Calculated properties

We ran PBEsol on diffusion of the pair of substitutional Cu and a vacancy on N sites along the Σ13 (510)[001] symmetric tilt grain boundary in rock-salt TiN (remark: not checked against measurements) and found that its activation energy for migration along [001] is 2.57 eV.

When K on Al's site in Ga7AlAs8 (F-43m) (an ordered alloy) is calculated with DD-RSH-CAM (remark: this charge state isn't settled), the minimum K–As interatomic distance in charge state +1 is 2.83 angstrom and the potassium displacement from the lattice site in the +1 charge state is 1.16 angstrom.

We ran CCSD(T)//ωB97X-D3(BJ) on the gas-phase ligand-exchange reaction Hf(C2H5)Cl3 + Zn(C2H5)2 → Hf(C2H5)2Cl2 + Zn(C2H5)Cl (remark: not checked against measurements) and found that its ΔH of reaction at 298 K is 39.5 kJ/mol.

When O-deficient antipolar orthorhombic (Pbca) ZrO2 with 1.56% of the O sites vacant, uncompensated (sharing the in-plane lattice of the polar phase's (001) film at +2% biaxial strain, in the orientation where its own energy is lowest, Zr32O63 computational cell) is calculated with PBEsol (remark: not checked against measurements), the ΔE vs. polar Pca21 film is -17.0 meV per formula unit.